Computed values

Crystal	Space group	System	Theory	Remark	Result
CuIn2Bi	R3m	+2.4% biaxial strain in the (0001) plane, other dimensions held	hybrid DFT (HSE06)	-	theoretical bandgap 0.00 eV
orthorhombic ClSeY	No. 59	-	DFT (LDA)	doubtful	orientationally averaged effective hole mass (harmonic average) 0.657 m_0
cubic Ba2O6SeZn	No. 225	+2.4% uniaxial strain along [001], other dimensions held	SevenNet-0 (machine-learned potential)	-	E_strained − E_unstrained -0.147 meV per atom; uniaxial stress (tension positive) 0.729 GPa
tetragonal CaMo2O8Pb	No. 82	-	vdW-DF-C09	doubtful: it includes the strain energy of another functional's geometry	ΔHf -2.40 eV/atom
SrGaAlS4	P4/nbm	-	PET-OMat-S (machine-learned potential)	-	wavenumber of the lowest-lying optical phonon at the Brillouin zone centre (negative if imaginary) 55.22 1/cm
monoclinic Bi3SbSe3	No. 11	-	PET-OMAD-S (machine-learned potential)	-	ΔHf -0.20 eV/atom
A-type Gd2O3	-	-	PBEsol+SOC	-	net magnetization 2.78 Bohr magnetons per atom
triclinic C4H5NO4Se	No. 2	+1.6% uniaxial strain along [010]	r²SCAN+D3(BJ)	-	atomic volume 10.4 Å3/atom